triclinic AgCNO (space group P-1, no. 2) by r²SCAN+D3(BJ) → energy relative to the Cmcm order 16.20 meV/atom